Formula, Space group, System, Theory, Remark, Result
gas-phase protonolysis TS for TiF2I2 + HF → TiF3I + HI, -, on the singlet surface, ωB97X-D3(BJ), -, incipient H–I bond distance 1.81 angstrom; Mayer bond order of the forming H-I bond 0.58
β-Ga2O3, -, "Si_Ga–Be_Ga center, charge +1, spin 1/2, on the Ga site with 4 O at a mean 1.84 Å and the Ga site with 4 O at a mean 1.84 Å, about Cs symmetry, nucleus: O with 1 Be at 2.04 Å and 2 Ga at 2.06 Å, with the most spin", HSE06 hybrid DFT, -, p contribution to the site's PAW-sphere spin magnetisation 0.726 electrons
amorphous In-Zn oxide (In:Zn = 5:1), -, "In atom (bonded to 4 O and 1 H; to 5 O without the defect; 2.18 Å from the defect) at an O vacancy holding two H (charge +2; as one H on metal and a hydroxyl; the missing O was bonded to 2 In and 1 Zn; nearest metals Zn at 1.8 Å, In at 2.2 Å, In at 2.5 Å, In at 3.4 Å and In at 3.4 Å)", HSE06 on r2SCAN geometries, "such values missed their lab check, which had only other elements; a learned potential made the glass", ¹¹⁵In C_Q -265 MHz
a-In-Ga-O (cation ratio In:Ga = 2:1), -, "O atom (bonded to 2 In and 1 Ga; 3.06 Å from the defect) at an O vacancy holding one H (charge -1; as H on metal; the missing O was bonded to 2 In and 1 Ga; nearest metals Ga at 1.9 Å, In at 2.1 Å, In at 2.3 Å, In at 3.2 Å and Ga at 3.3 Å)", HSE06 on r2SCAN geometries, "such values missed their lab check; a learned potential made the glass; metals trap two of the electrons, and in HSE06 such forms are almost never as stable as charge +1", C_Q (e²qQ/h) of ¹⁷O 4.18 MHz
Mo3Al, Pm-3n, Si on Mo's site, RPBE on r2SCAN geometries, not checked against measurements, solution energy of Si relative to bulk Si and bulk Mo 0.99 eV
adsorbed Fe monomer on the clean (0001) surface of beta-Si3N4, -, -, transition-state theory on rev-vdW-DF2 with r2SCAN+rVV10's prefactor, "the same calculation in r2SCAN+rVV10 missed its lab check on barriers; the surface is metastable, as it has a lower form", hopping rate per path in the easiest direction at 25 °C 7.2e-17 s⁻¹; hopping rate per path in the easiest direction at 100 °C 4.2e-11 s⁻¹; hopping rate per path in the easiest direction at 250 °C 0.00016 s⁻¹; hopping rate per path in the easiest direction at 400 °C 0.70 s⁻¹
Ge dangling bond (backed by two Ge and one Si) with N in place of the Ge near the interface of SiO2 on relaxed Si0.25Ge0.75(001), -, "d_int = 0.5 Å (in Si0.25Ge0.75, from interface #2)", HISS, one site in one model; shallow levels aren't counted, charge state stable throughout the band gap of Si0.25Ge0.75 0.00 e
"Cl-covered Ir(100) at a coverage of 10.2 Cl atoms/nm², starting from the clean surface", -, surface unit cell of 1.18 nm², RPBE//r2SCAN+rVV10, r2SCAN+rVV10 missed its lab check on level shifts, surface work function 5.47 eV; work function change upon surface modification 0.07 eV
clean Si(100)-p(2×2) surface with asymmetric dimers, -, "Cl atom (in Cl4Ta; bonded to Ta, and to Si of the surface) of reacted TaCl5 (split into Cl4Ta (on Si) and Cl (on Si)), adsorbed at a surface density of 0.85 × 10¹⁴ per cm²", PBEsol ΔSCF on r2SCAN+rVV10 geometries, not checked against measurements; other products may be lower, Cl 2p3/2 core-level shift vs. the mean of the 5 Cl atoms bonded to Ta in gas-phase TaCl5 -1.42 eV
gas-phase dissociative ionization e⁻ + MgCp(iPr) → Mg(iPr)⁺ + Cp + 2 e⁻, -, -, r2SCAN-D4//ωB97X-D3(BJ), not checked against measurements, "E_th (thermochemical, 0 K) 9.80 eV"
amorphous InGaZnO4 generated with a cooling rate of 270 K/ps, -, "O atom (neighbours In at 2.18 Å (which has 5 O), In at 2.22 Å (5 O), In at 2.26 Å (6 O), In at 2.27 Å (5 O)), pristine structure from quench run 8, 1 eV line broadening, absolute energy scale set by the measured peak of ZnO", r2SCAN with a full core hole, such values missed their lab check; a learned potential made the glass, O K-edge absorption onset at a cross section of 0.25 Mb 531.36 eV; spectral centroid E_c of the oxygen K-edge absorption in the range 528 to 548 eV 538.07 eV; position of the 1st of 2 absorption peaks at the O K edge 533.2 eV; O K-edge XAS peak position (peak 2 of 2) 537.3 eV
the gas-phase dissociative electron attachment e⁻ + SbCl2(NiPr2) → SbCl(NiPr2) + Cl⁻, -, -, PBE0-D3(BJ)//ωB97X-D3(BJ), not checked against measurements, "E_th (thermochemical, 0 K) -0.02 eV"
bare Al(111) surface, -, "ordered monolayer of the phosphonic acid C11H23O3P (R-PO(OH)2 → RPO3H* + ½ H2, R = undec-10-enyl), 4.15 molecules per square nanometre, with 2 in the computational cell", r2SCAN+rVV10 on rev-vdW-DF2 geometries, not checked against measurements; a thicker slab binds a little more weakly, reaction energy per molecule relative to the uncoated surface and gas-phase molecules (negative = favorable) -3.29 eV
the aqueous cleavage of the Ge-Ge bond of GeH2(GeH3)-GeH3 (a cluster model of germanium) by F⁻, -, "2 further explicit waters, etchant at 1 mol/L, direct path with no adduct", ωB97M-V/SMD//B3LYP-D4, this method missed its lab check, "electronic energy of the pre-reaction complex with respect to the separated reactants -19.2 kJ mol⁻¹; electronic energy of the first intermediate relative to the separated reactants (with the bond broken and a new group on the center) 69.3 kJ/mol; relative electronic energy of the second intermediate (bond cleaved, new group at the center, separated reactants set to zero) 72.3 kJ mol⁻¹; electronic energy of the third transition state (hydrogen transfer) with respect to the separated reactants 101.6 kJ mol⁻¹; electronic energy of the post-reaction complex with respect to the separated reactants 11.4 kJ mol⁻¹"
theta-Al2O3, -, "Va_Al–N_O center, charge -3, spin 1/2, on the Al site with 4 O at a mean 1.77 Å and the O site with 3 Al at a mean 1.83 Å, about Cs symmetry, nucleus: O with 4 Al at 1.80 to 2.03 Å, 2.46 Å from the atom with the most spin, mean of 2 alike", PBEsol on HSE06 geometries, -, isotropic hyperfine interaction with the oxygen-17 nucleus -15.0 MHz; anisotropic part b of the ¹⁷O hyperfine interaction (A∥ = a_iso + 2b) -6.16 MHz; C_Q(¹⁷O) 1.02 MHz; net unpaired spin inside the atomic Voronoi polyhedron 0.035 electrons
reactant complex of the gas-phase protolysis MoO2(acac)2 + HCOOH → MoO2(HCOO)(acac) + Hacac, -, "singlet; Hacac: acetylacetone (enol), acac: acetylacetonate", ωB97X-D3(BJ), -, H-O bond distance (bond that forms during the reaction) 1.74 angstrom; Mayer bond order of the new H–O bond made by the reaction 0.06
Ge, -, "F_i–Va_Ge center, at the measured lattice, charge 0, spin 1/2, about Cs symmetry, nucleus: Ge with 4 Ge at 2.45 Å, 4.0 Å from the atom with the most spin", DD-PBE0 on HSE06 geometries, "sensitive to the k-mesh; rough, as it's sensitive to the k-mesh; the isotropic part lacks core polarization", ⁷³Ge isotropic HF parameter a -18.6 MHz; anisotropic ⁷³Ge hyperfine coupling constant b (A∥ = a + 2b) -2.24 MHz
S diffusion along the coincidence interface of Cu(111) with two sheets of 2H-MoS2, -, "matched at 19:12 surface cells, rotated by 6.6°, MoS2 strained by -0.2% and -0.2%", RPBE+D4, the same calculation in r2SCAN missed its lab check; an idealized interface, "activation energy for diffusion along [-101] (including any defect formation energy) 1.32 eV; activation energy for diffusion along [1-21] (including any defect formation energy) 1.32 eV; change in diffusion activation energy from bulk to boundary (direction of lowest activation energy) -0.74 eV; E_a,gb(min) − E_a,bulk + ΔE_seg -1.66 eV"
a-In-Zn-O (cation ratio In:Zn = 1:1), -, "O atom (bonded to 1 In and 2 Zn; 2.68 Å from the defect) at an O vacancy (charge +2; the missing O was bonded to 4 In; nearest metals In at 1.7 Å, In at 2.5 Å, In at 2.7 Å, In at 2.7 Å and Zn at 3.5 Å)", r2SCAN meta-GGA, "not checked against measurements; a learned potential made the glass; the structure isn't a minimum in HSE06; without the cell's charged background, about 0.2 eV higher per unit of positive charge; with the core hole its sign may differ", O 1s XPS binding energy shift (initial-state approximation) referenced to the mean of all O sites in the defect-free film 0.10 eV; initial-state O 1s core-level binding energy shift relative to the same atom in the defect-free structure 0.50 eV
HfZrO4, Pc, "Al on Zr's site next to Sc on Hf's site, polar orthorhombic phase, Hf and Zr in alternate (001) planes, charge -1, spin 1/2, about C1 symmetry, nucleus: Sc with 7 O at 2.04 to 2.41 Å, part of the defect, 2.41 Å from the atom with the most spin", PBEsol on HSE06 geometries, this charge is never the stable one, net unpaired spin inside the atomic Voronoi polyhedron -0.005 electrons
o-HfO2, Pca21, "N_O–F_O center, charge +1, spin 1/2, on the O site with 3 Hf at a mean 2.10 Å and the O site with 3 Hf at a mean 2.10 Å, about C1 symmetry, nucleus: F with 3 Hf at 2.13 to 2.34 Å, part of the defect, 2.86 Å from the atom with the most spin", DD-PBE0 on HSE06 geometries, the electron may be partly the host's own, Fermi contact hyperfine constant for ¹⁹F -7.23 MHz; axial component b of the fluorine-19 hyperfine interaction (A∥ = a_iso + 2b) 1.84 MHz; net unpaired spin inside the atomic Voronoi polyhedron -0.002 electrons
atomic H on the (100) facet of CoSi with mixed Co/Si termination in the presence of 1.9 Cp ligands per square nanometre, -, 1.56 nm² surface supercell, r2SCAN+rVV10//rev-vdW-DF2, the same calculation in rev-vdW-DF2 missed its lab check on clean surfaces; the slab's lower magnetic state isn't used; the clean surface's cell may differ in width, "E_ads − E_ads(clean surface), positive if weaker -0.05 eV"
reaction Si2H6* → SiH3SiH2* + H* on Si-terminated PtSi(011) (axes b < a < c) precovered with 4.4 PF3 per nm², -, 1.58 nm² surface supercell, harmonic transition-state theory on optB88-vdW//rev-vdW-DF2, "the same calculation in rev-vdW-DF2 missed its lab check on clean surfaces' barriers; the layer rearranges into a lower form than its reference; the layer has a lower arrangement that the search missed; the barrier may be too high, as the path starts above the reactants' lowest state; counts from the reactant's rearranged layer; the top may be too high, as its layer is in a higher form than the reactant's; the search may have missed a lower arrangement of the layer", log10 k_f(200 °C) in s⁻¹ -3.0; log10 k_f(300 °C) in s⁻¹ -0.5; log10 k_f(400 °C) in s⁻¹ 1.2
Cl transfer to the surface (SiH2Cl2* → SiH2Cl* + Cl*) on the Si-terminated (112) slab of tetragonal WSi2 with a preadsorbed O layer of 12.9 atoms nm⁻², -, 1.24 nm² surface supercell, RPBE//rev-vdW-DF2, "the barrier may be too high, as the path starts above the reactants' lowest state; the surface itself rearranges; the layer rearranges into a higher form than its reference, and a lower one may exist; may include a further rebuilding of the surface", "E_a,app (from the gas-phase reactant) 3.05 eV"